Relaxed structures from a DFT study of these cases:
- an Al dangling bond (backed by three N) with Zn in place of the Al near the interface of Si3N4 on the polar faces of Al0.25Ga0.75N
- an Al dangling bond (backed by three N) near the interface of Si3N4 on the polar faces of Al0.25Ga0.75N

They can include metastable forms and reference structures, such as a clean host or a free molecule. Learned potentials proposed many of the starting structures, and made any amorphous part.

A periodic cell (Al19Ga55H20N146Si50Zn, charge -2), relaxed in r2SCAN:
291
Lattice="11.4786 0 0 -0.4415 11.4701 0 -0.3003 -0.2072 23.7841" pbc="T T T"
H 7.275 10.319 0.01
N 10.202 1.194 0.461
N 0.047 6.633 0.524
N 9.171 4.409 0.668
N 6.987 1.98 0.759
N 3.828 2.715 0.825
N 0.749 3.52 0.828
N 6.089 5.026 0.757
N 2.126 8.899 0.829
N 10.564 9.682 0.81
N 4.303 11.078 0.769
N 1.638 0.416 0.925
N 3.104 5.806 0.922
N 8.303 7.374 0.906
N 5.244 8.041 0.898
N 7.469 10.424 0.995
Ga 8.737 2.495 1.246
Al 0.405 1.676 1.348
Ga 10.143 7.856 1.327
Al 9.252 10.97 1.31
Ga 6.538 0.282 1.421
Ga 3.358 0.894 1.438
Ga 5.689 3.186 1.395
Ga 10.949 4.873 1.396
Ga 7.837 5.575 1.44
Al 4.763 6.269 1.445
Ga 1.794 7.048 1.368
Al 0.841 10.19 1.407
Ga 2.578 4.101 1.452
Ga 6.987 8.634 1.539
Ga 3.902 9.33 1.491
N 8.788 2.518 3.245
N 9.231 10.941 3.221
N 0.363 1.755 3.259
N 5.664 3.324 3.347
N 10.967 4.846 3.304
N 10.106 7.843 3.281
N 0.868 10.078 3.313
N 6.529 0.21 3.362
N 3.494 0.957 3.377
N 2.578 4.061 3.396
N 7.824 5.552 3.357
N 4.825 6.331 3.363
N 1.742 7.114 3.36
N 6.948 8.617 3.442
N 3.901 9.322 3.412
Ga 1.686 0.448 3.927
Ga 10.101 1.247 3.94
Ga 7 2.017 3.939
Al 3.044 5.832 3.931
Ga 10.55 9.652 3.928
Ga 3.905 2.757 3.989
Ga 0.806 3.518 3.97
Ga 9.203 4.29 3.952
Al 6.09 5.059 3.973
Ga -0.029 6.609 3.988
Ga 8.335 7.346 3.976
Al 5.219 8.081 4.014
Al 2.141 8.857 3.994
Ga 7.46 10.439 3.971
Ga 4.348 11.147 4.036
N 3.004 5.849 5.848
N 1.701 0.466 5.89
N 10.105 1.234 5.887
N 6.99 1.96 5.902
N 3.902 2.756 5.925
N 0.781 3.546 5.919
N 9.258 4.307 5.896
N 6.111 5.047 5.855
N -0.02 6.561 5.933
N 8.338 7.364 5.906
N 5.197 8.134 5.89
N 2.174 8.854 5.891
N 10.544 9.653 5.873
N 7.428 10.462 5.917
N 4.377 11.131 5.983
Al 6.555 0.217 6.541
Ga 8.769 2.504 6.52
Ga 5.675 3.263 6.543
Ga 2.574 4.054 6.534
Al 10.988 4.806 6.527
Ga 7.881 5.561 6.504
Ga 4.78 6.325 6.524
Al 1.727 7.101 6.498
Ga 10.119 7.875 6.531
Ga 6.985 8.651 6.511
Al 3.899 9.369 6.53
Ga 9.222 10.923 6.547
Ga 3.46 0.97 6.572
Ga 0.39 1.74 6.579
Ga 0.839 10.15 6.556
N 6.549 0.221 8.44
N 10.995 4.798 8.415
N 7.83 5.562 8.436
N 1.734 7.103 8.384
N 3.932 9.335 8.418
N 3.438 1.011 8.529
N 0.431 1.703 8.541
N 8.765 2.512 8.453
N 5.639 3.293 8.498
N 2.623 4.013 8.485
N 4.835 6.327 8.479
N 10.111 7.909 8.465
N 6.954 8.636 8.451
N 0.861 10.197 8.519
N 9.228 10.922 8.488
Ga 9.208 4.315 9.036
Ga -0.034 6.605 9.033
Ga 8.323 7.367 9.021
Al 5.233 8.101 9.039
Ga 6.996 2.005 9.107
Al 3.907 2.767 9.111
Al 6.114 5.043 9.055
Ga 3.026 5.819 9.1
Ga 2.16 8.866 9.131
Ga 7.453 10.42 9.1
Ga 4.322 11.142 9.074
Al 1.732 0.458 9.197
Ga 10.102 1.244 9.151
Ga 0.847 3.52 9.17
Ga 10.572 9.695 9.189
N 6.135 5.02 10.944
N 8.349 7.387 10.931
N 5.226 8.099 10.925
N 3.915 2.778 11.015
N 9.192 4.325 10.962
N 2.986 5.857 11.045
N -0.014 6.664 10.955
N 4.304 11.052 11.016
N 1.794 0.39 11.106
N 9.995 1.294 11.065
N 7.03 1.994 11.077
N 0.843 3.589 11.131
N 2.2 8.798 11.096
N 7.465 10.408 11.057
N 10.58 9.748 11.192
Ga 10.974 4.879 11.524
Ga 6.508 0.162 11.594
Al 8.786 2.585 11.591
Ga 5.68 3.253 11.641
Ga 7.866 5.63 11.583
Ga 4.793 6.288 11.556
Ga 10.107 7.918 11.597
Ga 6.997 8.612 11.571
Al 3.941 9.275 11.613
Ga 3.513 0.978 11.682
Al 1.678 7.073 11.676
Zn 0.378 1.698 11.777
Ga 2.594 4.068 11.783
Ga 9.186 11.042 11.779
Ga 0.948 10.132 11.876
N 6.082 -0.058 13.414
H 3.983 1.218 13.357
N 8.911 2.957 13.407
N 10.779 5.213 13.461
N 8.068 5.785 13.507
N 5.005 6.122 13.459
N 9.992 7.828 13.501
N 6.978 8.289 13.463
N 1.395 7.145 13.558
N 4.059 8.69 13.573
N 5.574 3.181 13.708
N 2.956 4.284 13.662
N 1.593 9.821 13.841
N 8.979 0.015 13.854
H -0.025 4.543 13.856
Si 9.134 4.574 13.938
H 6.545 3.396 13.957
Si 8.396 7.426 14.005
Si 5.49 7.624 14.046
H 4.262 9.63 13.956
Si -0.218 6.846 14.112
Si 4.563 4.66 14.199
H 0.435 2.651 14.27
Si 2.385 8.336 14.323
Si 5.468 1.3 14.352
H 9.283 10.984 14.377
Si 6.918 11.198 14.506
Si 8.774 1.725 14.576
N 0.54 3.374 14.993
N 7.175 1.396 15.123
Si 2.168 3.889 15.105
Si 0.879 10.599 15.102
N 1.487 0.81 15.353
N 10.655 10.63 15.544
N 9.194 4.334 15.611
N 3.353 2.718 15.702
N 8.462 7.867 15.72
N 4.606 0.417 15.77
N 10.056 1.837 15.777
N 5.683 7.646 15.765
N 6.561 10.173 15.803
N 4.702 4.822 15.941
N -0.385 6.797 15.873
Si 10.599 3.452 16.017
N 2.798 8.035 16.022
Si -0.139 0.8 16.121
Si 2.992 1.157 16.137
H 9.062 5.135 16.212
N 1.941 5.238 16.246
Si 7.026 8.59 16.294
Si 9.804 7.59 16.748
Si 4.528 3.326 16.82
Si 4.364 7.918 16.756
N 1.286 10.043 16.76
Si 5.238 10.854 16.773
H 6.379 2.019 16.877
Si 3.44 5.38 17.046
Si 0.493 5.746 16.998
Si -0.366 10.201 17.159
Si 2.501 9.161 17.449
N 4.238 9.558 17.408
N 11.066 4.203 17.461
N 5.682 2.34 17.561
H 6.805 6.046 17.688
N 2.563 1.345 17.785
N 10.307 8.914 17.803
N -0.163 0.317 17.858
N 9.394 6.437 17.942
N 6.846 0.112 18.031
N 3.49 3.99 18.046
N 4.049 6.684 17.954
N 7.083 8.759 18.012
H 1.998 0.616 18.191
N 0.603 6.735 18.441
H 8.749 2.133 18.463
Si 7.923 5.992 18.643
Si 7.363 10.354 18.732
Si 2.657 2.726 18.782
Si 10.052 3.881 18.897
Si 5.913 1.272 18.994
N 9.625 2.202 18.977
N 8.345 4.426 19.186
Si 10.563 6.508 19.223
N 2.096 8.841 19.19
Si 10.35 0.683 19.273
N 8.969 10.666 19.364
Si 10.104 9.293 19.5
Si 6.495 8.12 19.572
Si 4.267 6.27 19.671
N 4.97 -0.063 19.805
N 1.283 3.023 19.812
Si 1.601 7.259 19.79
N 10.918 4.971 19.926
N 3.791 2.302 19.979
N 5.418 4.899 20.01
N 2.559 5.851 20.127
N 7.493 6.856 20.1
N 4.888 7.916 20.125
N 6.387 2.476 20.215
N 9.897 7.766 20.172
N 6.63 9.75 20.171
Si 7.102 4.041 20.285
N 2.134 0.312 20.361
Si 1.711 10.057 20.434
Si 1.114 4.646 20.463
N -0.036 9.885 20.46
Si 3.766 0.741 20.645
Si 4.883 3.367 20.601
Si 4.775 9.737 20.652
Si 1.118 1.593 20.899
N 10.98 0.933 20.984
H -0.393 10.704 20.968
Si 8.691 7.368 21.321
N 0.704 7.361 21.406
H 0.165 8.227 21.369
N 3.132 9.874 21.526
Si 7.254 10.093 21.769
N 8.361 0.28 22.011
N 7.343 4.316 22.023
N 0.767 4.823 22.174
N 9.542 6.025 22.208
N 8.2 8.744 22.166
N 4.066 0.939 22.323
N 4.503 3.644 22.258
N 5.523 10.147 22.255
H 7.564 0.822 22.368
Si 9.81 1.246 22.378
N 1.663 2.295 22.383
N 10.103 3.031 22.368
H 5.469 6.133 22.38
Si -0.164 6.24 22.499
Si 8.953 4.399 22.682
Si 5.761 4.745 22.792
Si 4.044 10.826 22.808
Si 3.417 2.411 22.892
Si 0.363 3.344 22.892
H 1.902 8.673 23.591
H 10.218 9.456 23.57
H 7.944 7.327 23.68
H 4.972 7.893 23.662

A periodic cell (Al19Ga55H20N146Si50Zn), relaxed in r2SCAN:
291
Lattice="11.4786 0 0 -0.4415 11.4701 0 -0.3003 -0.2072 23.7841" pbc="T T T"
H 7.283 10.325 0.018
N 10.196 1.2 0.475
N 0.041 6.631 0.537
N 9.172 4.407 0.678
N 6.99 1.981 0.779
N 3.831 2.715 0.831
N 0.748 3.522 0.836
N 6.088 5.026 0.76
N 2.125 8.901 0.837
N 10.563 9.683 0.819
N 4.303 11.082 0.775
N 1.635 0.419 0.941
N 3.101 5.806 0.94
N 8.304 7.372 0.915
N 5.244 8.044 0.904
N 7.47 10.425 1.004
Ga 8.741 2.498 1.243
Ga 10.14 7.859 1.328
Al 9.251 10.97 1.315
Ga 6.536 0.28 1.422
Ga 3.358 0.895 1.438
Al 0.405 1.68 1.355
Ga 5.688 3.189 1.395
Ga 10.951 4.873 1.398
Ga 7.834 5.573 1.44
Al 4.763 6.271 1.444
Ga 1.792 7.051 1.37
Al 0.84 10.191 1.412
Ga 2.578 4.099 1.454
Ga 6.987 8.634 1.538
Ga 3.902 9.332 1.493
N 9.231 10.942 3.232
N 0.361 1.757 3.271
N 8.793 2.516 3.251
N 10.967 4.847 3.31
N 10.106 7.846 3.288
N 0.864 10.081 3.323
N 6.529 0.209 3.369
N 3.492 0.957 3.384
N 5.664 3.323 3.353
N 2.577 4.059 3.402
N 7.827 5.549 3.363
N 4.827 6.332 3.366
N 1.738 7.117 3.367
N 6.951 8.616 3.446
N 3.899 9.324 3.417
Ga 1.685 0.45 3.926
Ga 10.102 1.246 3.947
Ga 7 2.016 3.931
Ga 9.204 4.289 3.95
Al 3.044 5.833 3.921
Ga 10.551 9.653 3.93
Ga 3.905 2.757 3.987
Ga 0.807 3.519 3.97
Al 6.09 5.059 3.97
Ga -0.03 6.612 3.988
Ga 8.335 7.345 3.972
Al 5.219 8.082 4.01
Al 2.139 8.86 3.995
Ga 7.459 10.438 3.967
Ga 4.347 11.147 4.034
N 3.004 5.85 5.845
N 1.697 0.467 5.901
N 10.106 1.233 5.901
N 6.994 1.962 5.901
N 3.901 2.754 5.929
N 0.779 3.546 5.926
N 9.257 4.303 5.898
N 6.111 5.047 5.855
N -0.026 6.564 5.938
N 8.341 7.364 5.907
N 5.196 8.135 5.888
N 2.169 8.858 5.897
N 10.543 9.657 5.881
N 7.429 10.46 5.918
N 4.374 11.134 5.986
Al 6.554 0.218 6.532
Ga 8.768 2.503 6.517
Ga 5.675 3.263 6.534
Ga 2.577 4.057 6.521
Al 10.986 4.809 6.521
Ga 7.879 5.562 6.496
Ga 4.78 6.325 6.515
Al 1.726 7.1 6.491
Ga 10.118 7.879 6.53
Ga 6.982 8.647 6.501
Al 3.899 9.37 6.524
Ga 9.218 10.921 6.545
Ga 3.459 0.969 6.568
Ga 0.391 1.742 6.581
Ga 0.838 10.15 6.556
N 6.548 0.221 8.435
N 10.993 4.805 8.413
N 7.834 5.559 8.43
N 1.733 7.102 8.379
N 6.953 8.629 8.443
N 3.93 9.334 8.413
N 3.433 1.007 8.533
N 8.764 2.507 8.459
N 5.638 3.29 8.492
N 2.626 4.017 8.478
N 4.837 6.323 8.471
N 10.111 7.92 8.47
N 0.857 10.197 8.531
N 9.221 10.919 8.494
N 0.429 1.707 8.567
Ga 9.206 4.317 9.033
Al 6.115 5.04 9.048
Ga -0.034 6.615 9.027
Ga 8.322 7.365 9.015
Al 5.231 8.096 9.028
Ga 10.083 1.236 9.134
Ga 6.986 2.004 9.098
Al 3.906 2.765 9.105
Ga 0.854 3.551 9.136
Ga 3.033 5.825 9.089
Ga 2.164 8.859 9.119
Ga 7.437 10.409 9.083
Ga 4.323 11.138 9.065
Al 1.741 0.449 9.197
Ga 10.567 9.699 9.194
N 6.136 5.011 10.94
N -0.015 6.675 10.948
N 8.35 7.386 10.924
N 5.222 8.093 10.915
N 3.907 2.773 11.008
N 9.197 4.32 10.956
N 2.988 5.864 11.033
N 7.438 10.399 11.041
N 4.291 11.048 11.005
N 1.779 0.396 11.142
N 9.993 1.275 11.081
N 7.031 1.989 11.069
N 0.852 3.626 11.117
N 2.198 8.799 11.084
N 10.57 9.763 11.212
Zn 0.385 1.747 11.432
Ga 10.963 4.903 11.524
Ga 6.489 0.164 11.586
Al 8.778 2.588 11.59
Ga 5.675 3.245 11.634
Ga 7.866 5.628 11.582
Ga 4.797 6.285 11.554
Ga 10.102 7.916 11.604
Ga 6.988 8.597 11.565
Al 3.942 9.27 11.61
Ga 3.526 0.974 11.705
Al 1.679 7.073 11.675
Ga 2.615 4.088 11.777
Ga 9.13 11.015 11.759
Ga 0.96 10.1 11.874
H 3.905 1.18 13.317
N 6.09 -0.037 13.408
N 8.946 2.949 13.396
N 10.784 5.214 13.456
N 8.072 5.778 13.5
N 5.011 6.115 13.453
N 1.394 7.147 13.549
N 9.991 7.829 13.499
N 6.978 8.287 13.455
N 4.056 8.692 13.562
N 5.575 3.157 13.713
N 2.957 4.283 13.652
N 9.01 -0.004 13.817
N 1.573 9.822 13.825
H -0.02 4.541 13.852
Si 9.144 4.574 13.937
H 6.544 3.388 13.954
Si 8.394 7.422 14.008
Si 5.489 7.622 14.046
H 4.261 9.627 13.954
Si -0.216 6.848 14.116
Si 4.562 4.659 14.203
H 0.47 2.604 14.346
Si 2.384 8.337 14.319
Si 5.528 1.312 14.385
H 9.298 10.963 14.373
Si 6.939 11.181 14.486
Si 8.798 1.723 14.568
N 0.546 3.387 14.984
N 7.213 1.383 15.119
Si 2.174 3.906 15.106
Si 0.88 10.593 15.108
N 1.481 0.814 15.318
N 10.657 10.628 15.543
N 9.195 4.325 15.606
N 3.351 2.728 15.693
N 8.46 7.86 15.718
N 4.622 0.438 15.753
N 10.08 1.834 15.755
N 5.681 7.651 15.759
N 6.575 10.175 15.792
N 4.7 4.825 15.939
N -0.387 6.796 15.87
Si 10.604 3.455 16.021
N 2.795 8.047 16.013
Si -0.135 0.792 16.14
Si 2.991 1.167 16.119
H 9.047 5.119 16.215
N 1.941 5.251 16.237
Si 7.027 8.588 16.297
Si 4.523 3.33 16.825
Si 9.8 7.585 16.752
Si 4.363 7.923 16.752
N 1.291 10.053 16.756
Si 5.251 10.861 16.771
H 6.396 2.042 16.901
Si 3.437 5.386 17.047
Si 0.495 5.751 17.002
Si -0.366 10.193 17.163
N 4.239 9.569 17.393
N 11.072 4.202 17.461
Si 2.505 9.169 17.453
N 5.678 2.347 17.566
H 6.806 6.043 17.69
N 2.557 1.349 17.766
N 10.305 8.909 17.803
N -0.162 0.312 17.861
N 9.394 6.43 17.942
N 6.843 0.117 18.028
N 3.479 3.994 18.042
N 4.046 6.692 17.95
N 7.079 8.762 18.011
H 2.031 0.602 18.193
N 0.602 6.739 18.442
H 8.726 2.136 18.521
Si 7.922 5.988 18.647
Si 7.361 10.356 18.735
Si 2.655 2.724 18.78
Si 10.055 3.881 18.902
Si 5.903 1.272 19.001
N 9.633 2.202 18.976
N 8.348 4.423 19.192
Si 10.562 6.507 19.226
N 2.096 8.846 19.188
Si 10.348 0.681 19.282
N 8.968 10.666 19.363
Si 10.102 9.291 19.503
Si 6.495 8.12 19.573
Si 4.267 6.272 19.673
N 4.968 -0.07 19.807
N 1.288 3.021 19.82
Si 1.6 7.263 19.793
N 10.922 4.971 19.929
N 3.803 2.294 19.963
N 5.417 4.898 20.011
N 2.559 5.854 20.128
N 7.492 6.857 20.102
N 4.886 7.919 20.124
N 6.39 2.473 20.221
N 9.895 7.764 20.174
N 6.631 9.75 20.174
Si 7.103 4.04 20.29
N 2.132 0.315 20.359
Si 1.709 10.059 20.436
Si 1.118 4.648 20.467
N -0.036 9.886 20.458
Si 3.765 0.737 20.647
Si 4.883 3.366 20.6
Si 4.774 9.733 20.657
Si 1.118 1.593 20.907
N 10.979 0.932 20.998
H -0.396 10.699 20.974
Si 8.688 7.368 21.324
N 0.701 7.364 21.414
H 0.16 8.229 21.374
N 3.129 9.874 21.531
Si 7.253 10.09 21.772
N 8.361 0.28 22.016
N 7.343 4.316 22.03
N 0.769 4.825 22.181
N 9.542 6.025 22.216
N 8.201 8.743 22.175
N 4.064 0.94 22.326
N 4.5 3.643 22.259
N 5.523 10.145 22.261
H 7.558 0.823 22.356
Si 9.801 1.254 22.377
N 1.661 2.293 22.393
N 10.102 3.033 22.378
H 5.465 6.136 22.386
Si -0.166 6.239 22.501
Si 8.952 4.401 22.687
Si 5.758 4.747 22.79
Si 4.043 10.827 22.809
Si 3.417 2.411 22.895
Si 0.365 3.347 22.897
H 1.9 8.676 23.599
H 10.212 9.455 23.578
H 7.947 7.325 23.688
H 4.973 7.898 23.668

A periodic cell (Al19Ga55H20N146Si50Zn), relaxed in HSE06:
291
Lattice="11.4786 0 0 -0.4415 11.4701 0 -0.3003 -0.2072 23.7841" pbc="T T T"
H 7.31 10.322 0.02
N 10.199 1.202 0.475
N 0.04 6.633 0.531
N 9.174 4.41 0.675
N 6.994 1.982 0.798
N 3.832 2.716 0.828
N 0.752 3.524 0.834
N 6.089 5.027 0.757
N 2.125 8.904 0.846
N 10.566 9.685 0.83
N 4.306 11.079 0.768
N 8.307 7.375 0.918
N 5.246 8.044 0.913
N 1.638 0.419 0.956
N 3.101 5.808 0.96
N 7.475 10.424 1.009
Ga 8.745 2.5 1.246
Ga 10.142 7.861 1.334
Al 9.255 10.973 1.325
Ga 6.54 0.276 1.422
Ga 3.364 0.896 1.437
Al 0.408 1.681 1.358
Ga 5.689 3.192 1.395
Ga 10.953 4.874 1.393
Ga 7.834 5.575 1.438
Ga 1.789 7.054 1.373
Al 0.842 10.194 1.427
Ga 2.58 4.097 1.457
Al 4.765 6.27 1.451
Ga 6.99 8.634 1.544
Ga 3.903 9.332 1.496
N 9.233 10.943 3.24
N 0.362 1.76 3.275
N 8.797 2.517 3.253
N 10.968 4.849 3.307
N 10.106 7.845 3.293
N 0.866 10.082 3.333
N 6.531 0.208 3.37
N 3.497 0.958 3.384
N 5.665 3.324 3.354
N 2.578 4.057 3.404
N 7.829 5.55 3.362
N 4.831 6.332 3.371
N 1.736 7.117 3.369
N 3.902 9.325 3.42
N 6.953 8.617 3.451
Ga 1.69 0.452 3.925
Ga 10.104 1.247 3.949
Ga 7.002 2.016 3.928
Ga 9.206 4.29 3.95
Al 3.045 5.833 3.917
Ga 10.552 9.651 3.935
Ga 3.908 2.758 3.989
Ga 0.807 3.523 3.97
Al 6.093 5.059 3.973
Ga -0.029 6.611 3.991
Ga 8.335 7.344 3.976
Al 5.22 8.082 4.013
Al 2.143 8.858 3.999
Ga 7.458 10.438 3.971
Ga 4.349 11.147 4.037
N 3.005 5.849 5.844
N 1.699 0.468 5.9
N 10.107 1.233 5.902
N 6.995 1.962 5.9
N 3.902 2.753 5.929
N 0.78 3.546 5.926
N 9.257 4.303 5.899
N 6.114 5.046 5.857
N -0.026 6.564 5.939
N 8.341 7.363 5.911
N 5.199 8.134 5.891
N 2.17 8.857 5.9
N 10.543 9.656 5.885
N 7.43 10.459 5.921
N 4.375 11.134 5.987
Al 6.556 0.217 6.533
Ga 8.769 2.503 6.517
Ga 5.675 3.262 6.533
Ga 2.578 4.057 6.519
Al 10.987 4.808 6.522
Ga 7.88 5.561 6.497
Ga 4.78 6.324 6.512
Al 1.728 7.098 6.49
Ga 10.118 7.878 6.533
Ga 6.983 8.647 6.503
Al 3.902 9.368 6.524
Ga 9.218 10.921 6.547
Ga 3.46 0.969 6.569
Ga 0.393 1.742 6.58
Ga 0.839 10.151 6.554
N 6.549 0.22 8.436
N 10.992 4.804 8.414
N 7.835 5.557 8.432
N 1.734 7.099 8.379
N 6.954 8.628 8.445
N 3.932 9.332 8.414
N 3.436 1.005 8.531
N 8.764 2.507 8.458
N 5.639 3.289 8.49
N 2.627 4.018 8.475
N 4.837 6.321 8.47
N 10.11 7.918 8.472
N 0.856 10.194 8.528
N 9.22 10.917 8.496
N 0.429 1.706 8.566
Ga 9.206 4.315 9.032
Al 6.114 5.038 9.049
Ga -0.033 6.614 9.025
Ga 8.321 7.363 9.017
Al 5.233 8.093 9.027
Ga 10.081 1.235 9.131
Ga 6.987 2.004 9.096
Al 3.905 2.765 9.104
Ga 0.857 3.551 9.132
Ga 3.034 5.824 9.088
Ga 2.165 8.857 9.113
Ga 7.436 10.408 9.084
Ga 4.325 11.136 9.065
Al 1.742 0.446 9.193
Ga 10.568 9.698 9.193
N 6.136 5.007 10.941
N -0.017 6.673 10.948
N 8.349 7.384 10.925
N 5.223 8.088 10.915
N 3.905 2.772 11.006
N 9.199 4.319 10.957
N 2.989 5.864 11.032
N 7.435 10.397 11.044
N 4.294 11.043 11.004
N 1.779 0.39 11.132
N 9.99 1.273 11.077
N 7.029 1.988 11.066
N 0.855 3.628 11.111
N 2.197 8.797 11.079
N 10.568 9.761 11.212
Zn 0.387 1.746 11.422
Ga 10.965 4.9 11.523
Ga 6.487 0.164 11.588
Al 8.777 2.586 11.586
Ga 5.671 3.241 11.63
Ga 7.866 5.624 11.581
Ga 4.797 6.281 11.555
Ga 10.101 7.913 11.604
Ga 6.987 8.593 11.567
Al 3.94 9.264 11.601
Ga 3.524 0.968 11.701
Al 1.678 7.073 11.673
Ga 2.616 4.088 11.773
Ga 9.128 11.014 11.751
Ga 0.961 10.098 11.867
H 3.87 1.171 13.31
N 6.094 -0.012 13.414
N 8.947 2.947 13.393
N 10.789 5.209 13.455
N 8.076 5.771 13.498
N 5.016 6.104 13.454
N 1.389 7.152 13.549
N 9.986 7.82 13.499
N 6.976 8.277 13.456
N 4.054 8.683 13.558
N 5.57 3.147 13.722
N 2.955 4.287 13.653
N 9.01 0.005 13.823
N 1.571 9.823 13.824
H -0.019 4.539 13.856
Si 9.151 4.57 13.931
H 4.262 9.616 13.946
H 6.538 3.385 13.956
Si 8.391 7.413 14.009
Si 5.487 7.613 14.043
Si -0.22 6.845 14.114
Si 4.556 4.652 14.208
Si 2.381 8.34 14.316
Si 5.548 1.329 14.403
H 0.491 2.588 14.377
H 9.296 10.975 14.377
Si 6.941 11.193 14.491
Si 8.807 1.728 14.571
N 0.554 3.388 14.992
N 7.223 1.389 15.132
Si 2.178 3.916 15.113
Si 0.887 10.595 15.111
N 1.488 0.816 15.324
N 10.665 10.636 15.542
N 9.201 4.32 15.598
N 3.352 2.737 15.694
N 8.457 7.857 15.717
N 4.63 0.456 15.755
N 10.094 1.837 15.751
N 5.68 7.653 15.756
N 6.576 10.18 15.791
N 4.69 4.828 15.943
N -0.392 6.793 15.868
Si 10.61 3.458 16.019
N 2.796 8.05 16.012
Si -0.124 0.795 16.142
Si 2.998 1.175 16.12
H 9.047 5.11 16.209
N 1.936 5.255 16.245
Si 7.025 8.591 16.291
Si 9.799 7.584 16.75
Si 4.364 7.93 16.748
Si 4.517 3.335 16.83
N 1.291 10.055 16.755
Si 5.254 10.869 16.77
H 6.387 2.04 16.906
Si 0.484 5.753 17.003
Si 3.431 5.392 17.051
Si -0.364 10.196 17.161
Si 2.506 9.168 17.446
N 4.237 9.575 17.381
N 11.066 4.211 17.46
N 5.668 2.347 17.567
H 6.806 6.053 17.694
N 2.557 1.359 17.764
N 10.304 8.91 17.796
N -0.159 0.313 17.86
N 9.397 6.43 17.942
N 4.044 6.7 17.949
N 6.831 0.122 18.029
N 3.481 4.001 18.05
N 7.075 8.769 18.006
H 2.034 0.612 18.191
N 0.598 6.744 18.438
H 8.722 2.148 18.556
Si 7.925 5.994 18.649
Si 7.355 10.363 18.728
Si 2.661 2.727 18.785
Si 10.056 3.892 18.9
Si 5.888 1.281 19.002
N 9.645 2.211 18.973
N 8.35 4.43 19.196
Si 10.563 6.514 19.227
N 2.099 8.847 19.18
Si 10.353 0.685 19.279
N 8.967 10.673 19.352
Si 10.099 9.298 19.492
Si 6.495 8.125 19.567
Si 4.266 6.279 19.668
N 4.97 -0.068 19.807
N 1.297 3.03 19.824
Si 1.598 7.265 19.784
N 10.928 4.977 19.927
N 3.814 2.287 19.958
N 5.416 4.905 20.02
N 2.557 5.86 20.123
N 7.491 6.861 20.099
N 4.887 7.926 20.117
N 6.39 2.485 20.214
N 9.889 7.774 20.171
N 6.632 9.754 20.169
Si 7.098 4.055 20.29
N 2.131 0.32 20.351
N -0.034 9.891 20.44
Si 1.712 10.063 20.422
Si 1.121 4.658 20.465
Si 3.764 0.73 20.649
Si 4.886 3.366 20.601
Si 4.777 9.741 20.649
Si 1.122 1.6 20.904
N 10.983 0.935 20.997
H -0.39 10.703 20.956
Si 8.684 7.372 21.319
H 0.144 8.22 21.346
N 0.69 7.361 21.395
N 3.133 9.89 21.517
Si 7.255 10.09 21.766
N 8.37 0.273 22.022
N 7.342 4.32 22.029
N 0.768 4.827 22.179
N 9.54 6.027 22.21
N 8.191 8.74 22.174
H 7.566 0.822 22.343
N 4.061 0.94 22.326
N 4.501 3.64 22.258
N 5.524 10.148 22.251
Si 9.807 1.252 22.38
N 1.662 2.296 22.392
N 10.104 3.032 22.382
H 5.456 6.135 22.385
Si -0.172 6.237 22.491
Si 8.953 4.402 22.686
Si 5.757 4.746 22.786
Si 4.047 10.829 22.803
Si 3.417 2.411 22.892
Si 0.364 3.348 22.895
H 1.892 8.688 23.61
H 10.221 9.463 23.592
H 7.954 7.334 23.693
H 4.976 7.891 23.678
